DFT results

r2SCAN meta-GGA run on monoclinic O8Pd3Sn (#10), temperature: 300 finished: κL,c(300 K) from DFT (r2SCAN) + phonon BTE = 25.98 W/mK
r2SCAN meta-GGA run on orthorhombic Al2Dy2NiO11Sr4 (#71) finished: formation energy = -3.15 eV/atom
r2SCAN meta-GGA run on Ba2HfNbO6 (Fm-3m) finished: root mean square Fermi velocity = 4.14 10⁵ m/s, plasma frequency for light polarized along a = 2.78 eV, ωp (E ∥ b) = 2.78 eV, plasma frequency ωp along c = 2.78 eV
AMSET without the carriers' screening of phonons (r²SCAN's bands fitted to HSE06's, with spin-orbit coupling) run on cubic PdSSn (#198), temperature: 600, bands: hse06, carriers: holes, doping: 19 finished: fraction of hole scattering due to polar phonons in the pure crystal at 600 K = 83 %, 1/τ_POP (holes, pure crystal, 600 K) = 29.1 per ps, thermoelectric power from AMSET for 10¹⁹ holes/cm³ at 600 K = 291 uV/K
ensemble Monte Carlo (on r²SCAN's valleys corrected by HSE06) run on tetragonal BeTe2Zn (#115), bands: hse06, direction: fastest, kelvin: 300, field: 100, length: 50 finished: electron drift mobility in the field direction from Monte Carlo simulation = 490 cm2/V·s
r2SCAN meta-GGA run on trigonal Bi2KNi2SbZr2 (#156) finished: volume = 25.1 Å³/atom
r2SCAN meta-GGA run on orthorhombic O4SiV (#63) finished: largest atomic magnetic moment = 0.78 μB, saturation magnetisation μ_0M_s = 0.00 T, energy by which FM order is favored over the best competing order = -3 meV per magnetic atom
r2SCAN meta-GGA run on hexagonal C3MoZr2 (#194) finished: net magnetization = 0.00 μB/atom
r2SCAN meta-GGA run on monoclinic Be2N3V (#9) finished: computed smallest direct gap = 2.13 eV
AMSET without the carriers' screening of phonons (r²SCAN's bands fitted to HSE06's, with spin-orbit coupling) run on orthorhombic As3Ge3Rb (#62), temperature: 300, bands: hse06, carriers: holes, doping: 19 finished: p-type carrier mobility at 300 K computed with AMSET = 15 cm2/V·s, AMSET-calculated p-type mobility at 300 K along the axis with the second-highest mobility = 19 cm2/V·s, fraction of hole scattering due to polar phonons in the pure crystal at 300 K = 90 %, 1/τ_POP (holes, pure crystal, 300 K) = 94.3 per ps, AMSET-calculated mobility at 300 K for a hole concentration of 10¹⁹ cm⁻³ = 11 cm2/V·s, electrical conductivity σ computed with AMSET for 10¹⁹ cm⁻³ hole doping at 300 K = 18 S/cm
r²SCAN+U run on monoclinic C2Co3O10Se2 (#12) finished: compression modulus = 73 GPa
r²SCAN+rVV10 run on hexagonal SSi2 (0001) surface (#194) (remark: perhaps lowered by a distortion) finished: surface energy γ = 0.40 J/m2
the Boltzmann equation for a metal (on r²SCAN's electron-phonon coupling, with PBEsol's spin-orbit correction) run on hexagonal Si2Th (#191), spin-orbit: if heavy finished: resistivity due to phonon scattering at 300 K, calculated with the r2SCAN functional and any correction for spin-orbit interaction = 15.84 μΩ·cm, ρel-ph (T = 300 K, lowest-resistivity direction) = 13.49 μΩ·cm, ratio of the largest to the smallest principal resistivity = 1.80, conduction-electron mean free path at 300 K calculated with r2SCAN plus any correction for spin-orbit interaction = 9.0 nm, electron Drude lifetime τD at T = 300 K from r2SCAN, with spin–orbit correction if any = 10.6 fs, electrical resistivity of a square nanowire 8 nm wide at 300 K (r2SCAN, with any SOC correction) = 25.6 μΩ·cm
perturbation theory (r²SCAN) run on monoclinic Al2Au3CuGa2Te8 (#3) finished: ε∞ used in AMSET = 12.1
HSE06 hybrid DFT run on tetragonal BaGaInS4 (#82) finished: computed band gap Eg = 3.38 eV
r²SCAN+U run on rhombohedral CsF6Fe (#148) finished: formation energy = -2.27 eV/atom